Computed values

We ran PBE on Al4RhIr (space group No. 139) and found that its density of states N(E) averaged over approximately EF ± 0.4 eV is 0.364 states/eV per atom.
When a neutral Sn interstitial in alpha-Sn (space group Fd-3m) (32-atom cell) is calculated with LDA, the density of states N(E) averaged over approximately EF ± 0.4 eV is 0.143 states/eV per atom.
When In3SbBi2 (space group No. 156) is calculated with PW91, the density of states N(E) averaged over approximately EF ± 0.4 eV is 0.085 states/eV per atom.
We ran PBEsol on the point defect Zn_Si (next to 4 Ge, 4 Mo, 1 Si and 1 W) in MoWGeSi3 (space group No. 99) (biaxial ε∥ = +2% on (001), 16.7% Zn) and found that its density of states N(E) averaged over approximately EF ± 0.4 eV is 0.373 states/eV per atom.
We ran PBEsol on the point defect Ge_C^{×} in Ge3C (space group No. 160) (28 atoms per supercell) and found that its density of states N(E) averaged over approximately EF ± 0.4 eV is 0.154 states/eV per atom.
When the point defect F_O (6-fold site) in Ti2NaO3 (space group No. 164) (F doping level: 8.33%) is calculated with PBE, the density of states N(E) averaged over approximately EF ± 0.4 eV is 0.422 states/eV per atom.
When a neutral Mo-on-Te antisite (next to 3 Re) in MoRe3S4Te4 (space group R3m) (48-atom cell) is calculated with PBE, the density of states N(E) averaged over approximately EF ± 0.4 eV is 0.289 states/eV per atom.
When the point defect P_Si (site 2 of 4) in MoSi2C3 (space group No. 156) (site fraction 1/16) is calculated with PBE, the density of states N(E) averaged over approximately EF ± 0.4 eV is 0.256 states/eV per atom.
We ran PBE on the point defect V_Ta^{×} (site 1 of 2) in Ta4ZrC5 (space group No. 12) (30 atoms per supercell) and found that its density of states N(E) averaged over approximately EF ± 0.4 eV is 0.262 states/eV per atom.
We ran PW91 on AuPd (space group No. 221) (remark: doubtful) and found that its density of states N(E) averaged over approximately EF ± 0.4 eV is 0.632 states/eV per atom.
When TiHf3N4 (space group No. 221) is calculated with LAK, the density of states N(E) averaged over approximately EF ± 0.4 eV is 0.368 states/eV per atom.
We ran PBEsol on Sn4RuMg (space group No. 140) and found that its density of states N(E) averaged over approximately EF ± 0.4 eV is 0.238 states/eV per atom.
When the point defect V_Ta^{×} (next to 4 Mo, 8 Ta and 2 W) in Mo2WTa3 (space group No. 38) (24 atoms per supercell) is calculated with r²SCAN+SOC, the density of states N(E) averaged over approximately EF ± 0.4 eV is 0.748 states/eV per atom.
We ran r²SCAN+rVV10 on the point defect Ti_V in AlB2-type vanadium diboride (space group No. 191) (site fraction 1/8) and found that its density of states N(E) averaged over approximately EF ± 0.4 eV is 0.364 states/eV per atom.
We ran PBE on PtCuAl3 (space group P3m1) (under +2% of biaxial strain in the (0001) plane) (remark: doubtful) and found that its density of states N(E) averaged over approximately EF ± 0.4 eV is 0.235 states/eV per atom.
When the point defect As_Se in VWS3Se (space group No. 156) (site fraction 1/4) is calculated with PBE+D3(BJ), the density of states N(E) averaged over approximately EF ± 0.4 eV is 0.482 states/eV per atom, the spin polarization near the Fermi level is -19.12 %, the cell spin magnetic moment is 2.658 Bohr magnetons and the maximum local spin moment is 0.586 Bohr magnetons.
We ran PBE+D3(BJ) on vanadium replacing Ta in WTaS2Se2 (space group No. 156) (site fraction 1/4) and found that its density of states N(E) averaged over approximately EF ± 0.4 eV is 0.323 states/eV per atom, its spin polarization near the Fermi level is -5.26 %, its cell spin magnetic moment is 1.881 Bohr magnetons and its maximum local spin moment is 1.005 Bohr magnetons.
When Ti substituting for Hf in HfMo2 (space group Fd-3m) (1 in 8) is calculated with PBEsol, the density of states N(E) averaged over approximately EF ± 0.4 eV is 0.587 states/eV per atom.
When the point defect Sc_Mg^{×} in B2 ScMg (32 atoms per supercell) is calculated with r²SCAN+D3(BJ)-ATM, the density of states N(E) averaged over approximately EF ± 0.4 eV is 1.097 states/eV per atom.
When Sb substituting for Te (site 1 of 4) in WMoTe4 (space group P21/m) (12.5% Sb) is calculated with optB88-vdW, the density of states N(E) averaged over approximately EF ± 0.4 eV is 0.337 states/eV per atom.
We ran LDA on W3Ti2SiC6 (space group P-62m) and found that its density of states N(E) averaged over approximately EF ± 0.4 eV is 0.373 states/eV per atom.
We ran LDA on the point defect Al_Si in rock-salt silicon carbide (space group No. 225) (Al doping level: 6.25%) (remark: doubtful) and found that its density of states N(E) averaged over approximately EF ± 0.4 eV is 0.161 states/eV per atom.
We ran RPBE on the point defect C_i^{×} in cobalt (Co) (space group No. 225) (27 atoms per supercell) and found that its density of states N(E) averaged over approximately EF ± 0.4 eV is 1.076 states/eV per atom, its spin polarization near the Fermi level is -60.47 %, its cell spin magnetic moment is 40.41 Bohr magnetons and its maximum local spin moment is 1.706 Bohr magnetons.
When PbSiGe2 (space group P3m1) is calculated with LDA, the density of states N(E) averaged over approximately EF ± 0.4 eV is 0.167 states/eV per atom.
When SbAs4 (space group No. 12) is calculated with PBE, the density of states N(E) averaged over approximately EF ± 0.4 eV is 0.153 states/eV per atom.
We ran PBEsol on Zn substituting for Sn in A15 Nb3Sn (space group Pm-3n) (12.5% Zn) and found that its density of states N(E) averaged over approximately EF ± 0.4 eV is 1.177 states/eV per atom.
When the point defect Co_Ga in GaInNSb (space group No. 160) (site fraction 1/7) is calculated with PBE (remark: doubtful), the density of states N(E) averaged over approximately EF ± 0.4 eV is 0.249 states/eV per atom.
When Ga4Al2N3P3 (space group Cm) is calculated with PBEsol (remark: doubtful), the density of states N(E) averaged over approximately EF ± 0.4 eV is 0.029 states/eV per atom.
When NbWS2Se2 (space group No. 187) is calculated with PBE+D3(BJ), the density of states N(E) averaged over approximately EF ± 0.4 eV is 0.397 states/eV per atom.
We ran PBEsol on the point defect Hf_Ta (site 2 of 2) in Nb2Ta3C5 (space group No. 12) (Hf doping level: 11.1%) and found that its density of states N(E) averaged over approximately EF ± 0.4 eV is 0.328 states/eV per atom.
When a neutral Ge vacancy (3-fold site) in SnSi4C3Ge2 (space group P3m1) (30-atom cell) is calculated with optB88-vdW, the density of states N(E) averaged over approximately EF ± 0.4 eV is 0.144 states/eV per atom.
When the point defect V_C^{×} in Cr2Ti4CN (space group No. 164) (32 atoms per supercell) is calculated with PBE, the density of states N(E) averaged over approximately EF ± 0.4 eV is 0.856 states/eV per atom, the spin polarization near the Fermi level is 1.68 %, the cell spin magnetic moment is 15.65 Bohr magnetons and the maximum local spin moment is 2.213 Bohr magnetons.